crystal; method; remark; result
protactinium (110) (I4/mmm)/AlInN2 (010) (Pmc2_1) [wurtzite (10-10)] stack; r2SCAN+rVV10; this method failed a lab check: work of separation; W_sep 3.43 J/m2
vanadium diboride (10-11) (P6/mmm)/AlTi4N3 (0001) (P6_3/mmc) stack; r2SCAN+rVV10; -; "W_sep 4.85 J/m2; shortest nearest-neighbor distance across the interface 2.14 Å; contact potential -0.16 eV"
Aea2 Si2CN4(100) on R3m GeTe(11-20); r2SCAN+rVV10; -; "W_sep 0.63 J/m2; shortest nearest-neighbor distance across the interface 1.91 Å; potential step due to the interface dipole 0.96 eV"
indium arsenide (110) (F-43m)/cesium lead fluoride (110) (Pm-3m) stack; r2SCAN+rVV10; -; "W_sep 0.56 J/m2; shortest nearest-neighbor distance across the interface 2.16 Å; potential step due to the interface dipole 1.35 eV"
P63/mmc Ti3Al(0001) on R-3m Bi2Te3(0001); r2SCAN+rVV10; this method failed a lab check: work of separation; W_sep 2.10 J/m2
TiN(001) on WO3(−101) (monoclinic tungsten trioxide structure); r2SCAN+rVV10; this method failed its lab check; "W_sep 1.18 J/m2; work of adhesion (capped at twice the metal surface energy) 1.18 J/m2; equilibrium contact angle 110 degrees"
yttrium orthosilicate (11-1) (C2/c)/barium tritelluride (101) (P-42_1m) stack; r2SCAN+rVV10; -; "W_sep 1.02 J/m2; shortest nearest-neighbor distance across the interface 2.45 Å; potential step due to the interface dipole -0.70 eV"
trititanium aluminide (0001) (P6_3/mmc)/SmRh (111) (Pm-3m) stack; r2SCAN+rVV10; -; "W_sep 3.63 J/m2; shortest nearest-neighbor distance across the interface 2.44 Å; contact potential 0.58 eV"
P21/m HfS3(001) on Cmm2 V2MoO8(010); r2SCAN+rVV10; -; "W_sep 0.34 J/m2; shortest nearest-neighbor distance across the interface 3.05 Å; potential step due to the interface dipole -0.74 eV"
PtSn (10-10) (P6_3/mmc)/CaAgP (10-10) (P-62m) stack; r2SCAN+rVV10; this method failed a lab check: work of separation; W_sep 1.57 J/m2
Li2PdO2 (001) (Immm)/lead selenide (111) (Fm-3m) stack; r2SCAN+rVV10; -; "W_sep 0.42 J/m2; shortest nearest-neighbor distance across the interface 2.48 Å; potential step due to the interface dipole -0.40 eV"
molybdenum dioxide (100) (P2_1/c)/barium magnesium tungstate (111) (Fm-3m) stack; r2SCAN+rVV10; this method failed a lab check: work of separation; W_sep 1.17 J/m2